Calculated properties

Q: What does r2SCAN give for La$_{2}$EuRhPt$_{2}$Pb$_{3}$ (space group Amm2, orthorhombic)?
A: The absolute local spin moment on Eu including SOC is 6.72 Bohr magnetons.

Task: estimate the r2SCAN result for Ta$_{2}$WCr (space group Fm$\bar{3}$m, cubic).
Answer: absolute local spin moment on Cr including SOC 1.55 Bohr magnetons

Q: What does r2SCAN give for VNi$_{12}$Sb$_{3}$ (space group P4/mmm, tetragonal)?
A: The absolute local spin moment on V including SOC is 0.24 Bohr magnetons and the total spin magnetization with SOC is 1.71 μB per formula unit.

Q: What does r2SCAN give for orthorhombic Tl$_{2}$Ba$_{2}$CuO$_{6}$ (space group Cmce, orthorhombic)?
A: The absolute local spin moment on Cu including SOC is 0.44 Bohr magnetons.

Task: estimate the r²SCAN+U+rVV10 result for Hg$_{3}$CrO$_{2}$F$_{6}$ (space group C2/m, monoclinic).
Answer: absolute local spin moment on Cr including SOC 1.64 Bohr magnetons

Task: estimate the r²SCAN+rVV10 result for Rb$_{2}$NpBr$_{2}$Cl$_{4}$ (space group I4/mmm, tetragonal).
Answer: absolute local spin moment on Np including SOC 2.72 Bohr magnetons

Q: What does r2SCAN give for CrPd$_{9}$Bi$_{2}$ (space group P4/mmm, tetragonal)?
A: The absolute local spin moment on Cr including SOC is 3.50 Bohr magnetons.

Q: What does r2SCAN give for Mn$_{2}$RhIr$_{9}$ (space group P4/mmm, tetragonal)?
A: The absolute local spin moment on Mn including SOC is 3.41 Bohr magnetons.